Sr2BiV3O11 (space group P-1), Si substitutional on vanadium, Wyckoff 2i, x = 0.37, y = 0.58, z = 0.24, growth conditions giving the defect its lowest formation energy by r2SCAN with HSE06 band edges (remark: further charges may be stable) => formation energy with Fermi level in mid gap 0.65 eV
rhombohedral lanthanum aluminate (space group R-3c), vacancy-Sr pair (Vac_O–Sr_La) by hybrid DFT (HSE06) (remark: a level of Sr_La–v_O may be missing; shallow levels aren't counted) => highest stable charge 2 e, lowest stable charge -1 e
LiNpSnCl6 (space group P-31c) by r2SCAN+rVV10 shifted to the HSE06 gap => refractive index at long wavelengths 1.89, electronic permittivity 3.56, refractive index at 589 nm 1.94, birefringence at long wavelengths 0.043, birefringence at 589 nm 0.052, Abbe number 25
yttrium orthosilicate (Y2SiO5) (space group Pnma), electrons by HSE06 + spin-orbit coupling => highest power factor over relaxation time (300 K) 7.6 ×10¹⁰ W/(m K² s), highest power factor over relaxation time (600 K) 14 ×10¹⁰ W/(m K² s), highest power factor over relaxation time (900 K) 19 ×10¹⁰ W/(m K² s)
Na2ThPuN4 (space group P2/m) by r2SCAN shifted to the HSE06 gap => refractive index at 589 nm 2.37
Ba3Rh2IrO9 (space group R-3m) by hybrid DFT (HSE06) => calculated band gap 0.5 eV
ScIrSn (space group P6_3/mmc) by DFT (r2SCAN) => quadrupole coupling size (Ir) 695 MHz, highest NQR line (Ir) 347 MHz
CsTiSe3 (space group P-1) by r2SCAN+rVV10 shifted to the HSE06 gap => direct absorption at 589 nm 8.2 per μm
Cs2CuCl3F (space group Immm) by r2SCAN+rVV10 shifted to the HSE06 gap => Abbe number 7.1
ZrSiSe/1L BiOI by r2SCAN+rVV10 with HSE06 band edges (remark: this method failed a lab check: a barrier's change between two contacts, against spectra) => electron barrier 0.016 eV
LaNb6Sn5 (space group R-3m) by DFT (r2SCAN) => elastic constant (C14) -10.6 GPa
ordered CaAs0.5P0.5 (space group P-6m2) by r2SCAN+rVV10 shifted to the HSE06 gap => direct absorption at 589 nm 5.2 per μm